Calculated properties

* spinel cadmium indate (No. 227): GGA-PBEsol cell parameter a 9.209 Å, density 6.908 g/cm3, mean NN distance 2.191 Å; vs lab value: a = 9.167 Å (spinel), density 6.92 g/cm³ (spinel, powder)
* trigonal Pb2Si4C3Ge3 (No. 156), at 0.5 GPa: rev-vdW-DF2 cell parameter a 3.410 Å, c 21.30 Å, density 6.041 g/cm3, mean NN distance 2.150 Å, shortest Ge nearest-neighbour distance 2.294 Å, longest Ge bond length in the first coordination shell 2.794 Å